According to HSE06 on r2SCAN geometries, an O atom (bonded to 2 In and 1 Ga at 1.93 to 2.16 Å) in In-Ga-Zn oxide (amorphous, 4:2:3 metal atomic ratio) (defect-free, melt-quenched sample 6) (remark: such values missed their lab check; a learned potential made the glass) has a ¹⁷O quadrupolar coupling constant C_Q of 4.51 MHz.
According to LAK on r2SCAN geometries, an O atom (bonded to 3 Ga; 1.71 Å from the defect) at interstitial H (charge +1; as a hydroxyl; nearest metals Ga at 2.3 Å, Ga at 2.6 Å, In at 2.7 Å, Ga at 2.9 Å and Ga at 3.1 Å) in InGaZnO₄ (amorphous, low density, 4.75 g/cm³) (remark: such values missed their lab check; a learned potential made the glass; includes a lasting rearrangement of the glass) has a ¹⁷O quadrupolar coupling constant C_Q of 4.16 MHz.
According to r2SCAN with semicore states, an O atom (bonded to 2 In and 1 Ga at 1.86 to 2.20 Å) in amorphous In-Ga-Zn oxide (In:Ga:Zn = 4:1:1) (defect-free, quenched sample 4) (remark: such values missed their lab check; a learned potential made the glass; the sign means little, as η is near 1) has a ¹⁷O quadrupolar coupling constant C_Q of -5.41 MHz.
At the HSE06 on r2SCAN geometries level, an O atom (bonded to 2 In and 2 Zn; to 1 In and 3 Zn without the defect; 3.62 Å from the defect) at interstitial H (charge +1; as a hydroxyl; nearest metals In at 2.3 Å, Zn at 2.5 Å, In at 2.6 Å, In at 2.6 Å and In at 2.9 Å) in a-InZnO (In:Zn = 1:1) (remark: such values missed their lab check; a learned potential made the glass) shows a ¹⁷O quadrupolar coupling constant C_Q of 3.17 MHz.